## substitutional chlorine impurity (Cl_O) in low-density (4.75 g cm⁻³) amorphous InGaZnO4, nearest neighbors of the original O atom: Ga (1.88 Å), Zn (2.01 Å), In (2.26 Å), In (2.45 Å)
HSE06 (relaxed in HSE06) results
remark: a learned potential made the glass; not checked against measurements; one site in one model
Fermi level, counted upwards from the conduction band minimum, at which the ion takes two electrons and parts into a neutral O vacancy and a distant ion (charge +1): -0.21 eV